First-principles data

compound  symmetry  system  functional  remark  electron affinity χ [eV]
Cd3Te2Se  Cc  (010) surface, outermost layer Cd2TeSe, subsurface Cd, from the bulk band edges  r2SCAN+rVV10  -  4.58
Na4CdP2  R-3m  (10-11) surface, ending in Na over Na and P, from the bulk band edges  HSE06  -  1.65
ordered AgInTe0.5Se1.5  C2  (001) surface, outermost layer Se, subsurface In, from the bulk band edges  HSE06  -  5.02
MgRhF6  R-3  (01-12) surface, outermost layer a half-occupied layer of F, subsurface 2 F and MgRh, from the bulk band edges  HSE06  -  8.09
ZnSbAsO6  P-31c  (10-13) surface, ending in half a plane of O over SbO2, Zn, SbO2, 2 O and O, from the bulk band edges  r²SCAN  -  5.51
TlPbI3  Cmcm  (011) surface, outermost layer I, subsurface I and I, from the bulk band edges  HSE06  -  3.83
MnSn5Se6  C2/m  (10-1) surface, outermost layer Se, subsurface MnSn5Se4, from the bulk band edges  r2SCAN+rVV10  -  3.84
Co2FeO4  Imma  (001) surface, outermost layer a half-occupied layer of Co, subsurface Co2O4, from the bulk band edges  r2SCAN+U  -  3.76
ordered Mg0.125Zn0.875O  Cm  (021) surface, outermost layer MgZn3O4, subsurface Zn4O4, from the bulk band edges  HSE06  -  3.88
PbFCl-type NdOCl  -  (001) surface, outermost layer Cl, subsurface Nd, from the bulk band edges  r²SCAN  4f levels left out  2.33
BaSe2  C2/c  (10-1) surface, outermost layer Se, subsurface Ba, from the bulk band edges  HSE06  -  3.70
Cr2(SO4)3  R-3  (0001) surface, ending in CrO3 over 3 O, from the bulk band edges  r2SCAN+U  -  5.06